[r²SCAN] tetragonal YNiCdSi2 (space group I-4m2, tetragonal): softest optical mode frequency at q = 0 (negative if unstable) = 103.5 cm^-1